First-principles data

| formula | symmetry | case | method | remark | result |
|---|---|---|---|---|---|
| AgIn2Sc | P4/mmm | P4/mmm order with 67% unlike pairs | RPA@r²SCAN | doubtful: the cells may differ in a second way, such as a distortion that only some of them made, so their differences needn't come from the stated change | energy relative to the Fm-3m order -124.6 meV/atom |
| Nb2O7V2 | C2/m | - | HSE | - | largest spin moment on one atom 2.615 μB |
| Nb4W5 | I4/mmm | +2.4% uniaxial strain along [110] | r²SCAN | - | mean transverse strain -0.810 % |
| C3H9BrSn | P21/m | - | r²SCAN+D3(BJ)-ATM | - | volume 12.3 Å³ per atom |
| CdMg2Te4Zn | I-42m | - | GGA-PBEsol | - | hole mass (harmonic mean over directions) 0.286 m_e |
| Ag5Al2 | I4/mmm | at 5 GPa | HSE03 | - | density of states within about 0.2 eV of the Fermi level 0.209 states/eV per atom |
| Ni5Li2Sn | I4/mmm | - | HSE | - | volume 11.7 Å³ per atom |
| Ta2Sn | P63/mmc | - | HSE | - | volume 18.8 Å³ per atom |
| Ca3O9TaTi2 | P-3m1 | - | r²SCAN | - | formation energy -3.34 eV per atom |
| AgCNO | Cm | - | r²SCAN+rVV10 | - | lattice constant a 6.277 Å; lattice constant b 12.56 Å; lattice constant c 5.552 Å; density 4.553 g/cm³; mean distance to the nearest neighbour 1.443 Å; β of the conventional cell 92.25 ° |
| MgPb3SnTe5 | R3m | - | vdW-DF2 | - | hole mass (harmonic mean over directions) 0.140 m_e |
| C8H8N18O8 | P-1 | +2% biaxial strain in the (001) plane, other dimensions held | r²SCAN+D4 | doubtful: the result may have an error that comes from the set-up or the analysis | hole mass (harmonic mean over directions) 5.426 m_e |
| Ru5Au | P4/mmm | on the lattice of Pt5Au | DFT-LDA | - | calculated band gap 0.00 eV |
| In2Pb | Fm-3m | - | DFT-LDA | - | volume 30.9 Å³ per atom |
| As2Ta | C2/m | +1% biaxial strain in the (001) plane | GGA-PBEsol | - | energy relative to the unstrained cell 3.368 meV/atom; mean in-plane stress, positive in tension 3.052 GPa |
| CoFe5Pt6 | Cmmm | at 2.5 GPa | EAM (force field) | - | volume 12.7 Å³ per atom |
| Ga2In2SeTe3 | R3m | -1.2% biaxial strain in the (0001) plane | GGA-PBEsol | - | volume 25.4 Å³ per atom |
| Ba2CuO3 | Immm | +2.4% uniaxial strain along [010] | GGA-PBEsol | - | volume 16.7 Å³ per atom |
| Mn2SiGe | P21 | +0.8% biaxial strain in the (001) plane | GGA-PBEsol | - | longest distance from Ge to its first shell of neighbours 2.861 Å; strain normal to the (001) plane -0.477 % |
| C18H10Cl2O2S2 | P-1 | at 1 GPa | vdW-DF-cx | doubtful | electron effective mass 5.41 electron masses |
| CH4 | I-43m | at 1 GPa | r²SCAN+D3(BJ) | - | electron effective mass 0.62 electron masses |
| TiHf2NbO8 | C222 | - | MACE-MPA-0 (machine-learned potential) | - | volume 13.5 Å³ per atom |
| Ag2AlGaS6Zn2 | P1 | - | PET-OMAD-S+D3(BJ) (machine-learned potential) | - | lowest optical phonon at the zone centre (negative if imaginary) 42.28 cm⁻¹ |
| Hf4Se10Zr | - | freestanding sheet, +1.5% biaxial strain in its plane | GGA-PBEsol | doubtful: the result may have an error that comes from the set-up or the analysis | electron effective mass 0.34 electron masses |